one O2 molecule on suspended monolayer h-BN containing a four-atom pore of one N and its three neighbours, edged by 6 atoms each terminated with one H, at the equilibrium physisorption geometry
functional: r²SCAN+rVV10
centre-of-mass distance to the sheet's mid-plane: 2.29 angstrom
lateral distance of the center of mass from the defect center: 1.71 angstrom
tilt angle of the molecule with respect to the normal of the sheet: 75 degrees
Bader charge of the molecule: -0.01 e
shortest contact distance d_min from O in the molecule to H in the sheet: 2.47 angstrom
shortest contact distance d_min from O in the molecule to B in the sheet: 3.25 angstrom